First-principles data

* an extra Al atom in borophosphosilicate glass with three B and two P to 14 Si, Fermi level at mid-gap: r2SCAN (remark: not checked against measurements; the glass is a bond-switching model) thermodynamically stable charge state 1 e
* amorphous Y$_{2}$O$_{3}$ with one added Cu atom, E$_{F}$ at midgap: r2SCAN (remark: not checked against measurements; a learned potential made the glass) thermodynamically stable charge state 1 e
* cubic C (Fd$\bar{3}$m), C-site B impurity at the 90-degree Shockley partial dislocation, Burgers vector 1/6⟨112⟩, line along ⟨110⟩, glide plane (111), core structure: glide set, with the double-period reconstruction, one defect per 10.1 Å of line: HSE06 on r2SCAN geometries (remark: not checked against measurements) most stable charge state at the dislocation core with the Fermi level at mid-gap -1 e, most stable charge state in the bulk with the Fermi level at mid-gap -1 e, 0/-1 charge-state transition energy at the dislocation core, referenced to the bulk valence band edge 0.25 eV
* an extra Al atom in amorphous HfO2, Fermi level at mid-gap: r2SCAN (remark: not checked against measurements; a learned potential made the glass) thermodynamically stable charge state 3 e